DFT results

1. CdTe, tellurium divacancy (V_Te–V_Te), most stable geometry for each charge state: DFT-HSE06 (remark: the pair may not be bound; not checked against measurements) transition level above valence band (+4/+2) 0.39 eV, pressure coefficient of the transition level's height above the valence band (+4/+2) -187 meV/GPa, pressure coefficient of the transition level's depth below the conduction band (+4/+2) 273 meV/GPa
2. α-cristobalite SiO2(101) with 4.9 NH2 per nm², etch step (*O)SiF3 + HF(g) + HF(g) → *OH + HF(g) + SiF4(g) (HF breaking the last Si-O back bond, with a second HF as the proton's relay; once the site has reacted with 2 HF), 1.63 nm² cell: r²SCAN+rVV10 (remark: the surface is metastable, as it has a lower form) zero-point correction to the transition-state energy (relative to the separated reactants) 0.08 eV, zero-point correction to the reaction energy (from the separated reactants to the separated products) 0.07 eV
3. gas-phase ion-pair formation e⁻ + NiCl2(tmeda) → NiCl2⁻ + tmeda⁺ + e⁻, tmeda: tetramethylethylenediamine: B2GP-PLYP-D3(BJ)//ωB97X-D3(BJ) (remark: not checked against measurements) thermochemical threshold energy at 0 K 6.09 eV
4. otherwise unpassivated AlSb(110) surface, reaction Cl* → Cl(g) (desorption of a radical) at a surface Al atom, with a bare neighbouring Sb atom, 1.61 nm² surface cell: r²SCAN+rVV10 (remark: not checked against measurements) desorption energy 3.46 eV
5. Ge dangling bond back-bonded to two Ge and one O near the SiO2/Ge(001) interface, in the germanium, 0.6 Å away from interface 1: TASK (remark: one site in one model; the same calculation in HSE06 failed its lab check on Si and SiC) effective correlation energy U (charge 0) 0.16 eV
6. V_O near the a-Al2O3/1L-WSe2 interface, d = 4.3 Å from interface 2 into a-Al2O3, local coordination 3 × Al: HSE06+D3(BJ) (remark: one site in one model; a metastable level; this method missed its lab check; includes rebonding) vertical level above valence band of monolayer WSe2 (charge 0 to +1) -0.44 eV, relaxation energy after the vertical transition (charge 0 to +1) 1.71 eV, mass-weighted displacement ΔQ between the charge states (+1/0) 6.2 amu^½ Å
7. volume diffusion of aluminum in copper: rev-vdW-DF2 (remark: the same calculation in r2SCAN missed its lab check) migration barrier of the pair of substitutional Al and a vacancy on Cu sites 0.70 eV
8. Cu3Sn [Pmmn, orthorhombic], Strukturbericht D0_a, b < c < a setting, shearing along [001] on (010), other stresses held at zero: DFT-r2SCAN strain normal to the plane (at 13.1% shear strain) 2.5 %, strain normal to the plane (at 14% shear strain) 2.9 %
9. CN* dissociation to C* and N* on NiAl(100) terminated by Al: optB88-vdW//rev-vdW-DF2 (remark: not checked against measurements) reaction energy (each species adsorbed separately) -1.15 eV
10. amorphous In-Ga-Zn-O (In:Ga:Zn = 1:2:1), 15 O atoms (those within 4 Å of the defect) at an O vacancy holding one H (charge -1; as H on metal; the missing O was bonded to 1 In, 1 Ga and 1 Zn; nearest metals Zn at 1.7 Å, Ga at 1.9 Å, In at 2.6 Å, Ga at 3.0 Å and Ga at 3.4 Å): DFT-r2SCAN (remark: not checked against measurements; a learned potential made the glass; it may ionize in a larger cell; metals trap two of the electrons, and in HSE06 such forms are almost never as stable as charge +1; without the cell's charged background, about 0.2 eV higher per unit of positive charge) mean initial-state O 1s binding-energy shift (relative to the same atoms without the defect) -0.19 eV
11. fourth transition state (TS4) of HF2⁻ attack on the Sc-O bond of the Sc2O3 model cluster Sc(OH)F(H2O)-OSc(OH)2(H2O) in water, 3 further explicit waters, etchant at 1 mol/L, a path on which the metal first binds the new group; at this point: Sc-O breaks: ωB97M-V/SMD//B3LYP-D4 Sc-O Wiberg bond order (bond to the leaving group) 0.08, intrinsic atomic orbital charge on the central Sc 1.45 e, intrinsic atomic orbital charge on the leaving O -0.71 e
12. amorphous In-Ga-Zn-O (In:Ga:Zn = 10:1:1), O atom (bonded to 3 In and 1 Ga; 2.90 Å from the defect) at an O vacancy holding two H (charge 0; as two H on metals; the missing O was bonded to 2 Ga and 1 Zn; nearest metals Ga at 1.6 Å, Ga at 2.1 Å, Zn at 2.1 Å, Ga at 3.2 Å and In at 3.5 Å): DFT-r2SCAN (remark: such values missed their lab check; a learned potential made the glass; includes a lasting rearrangement of the glass) quadrupole coupling C_Q of ¹⁷O -2.01 MHz, field-gradient asymmetry η 0.38
13. amorphous In-Ga-Zn-O (In:Ga:Zn = 2:1:3), 12 O atoms (those within 4 Å of the defect) at an O vacancy holding one H (charge +1; as H on metal; the missing O was bonded to 2 In and 2 Zn; nearest metals Zn at 2.0 Å, In at 2.3 Å, In at 2.3 Å, Zn at 3.0 Å and Zn at 3.1 Å): DFT-r2SCAN (remark: not checked against measurements; a learned potential made the glass; without the cell's charged background, about 0.2 eV higher per unit of positive charge) mean initial-state O 1s binding-energy shift (relative to the same atoms without the defect) 0.15 eV
14. gaseous La(vinyl)3⁻, doublet, anion of: trivinyllanthanum: ωB97X-D3(BJ) shortest La-C distance (center to ligand) 2.515 Å, longest La-C distance (center to ligand) 2.524 Å, smallest C-La-C angle 107 degrees, largest C-La-C angle 113 degrees
15. ordered Hf0.5Zr0.5O2 [Pc, monoclinic], hydrogen-lanthanum pair (H_i–La_Zr), polar orthorhombic phase, Hf and Zr in alternate (001) planes, charge 0, atom: O with 1 H at 0.97 Å, 1 Zr at 2.13 Å, 1 Hf at 2.24 Å and 1 La at 2.47 Å, 1.0 Å from the defect: DFT-r2SCAN Bader charge of O (ground state) -1.34 e, change in the Bader charge of O (from the perfect crystal) -0.02 e
16. individual vanadium adatom on the surface of monolayer 1T-SnS2: DFT-PBEsol (remark: the same calculation in r2SCAN+rVV10 missed its lab check on barriers) hopping diffusion barrier in the easiest direction 1.531 eV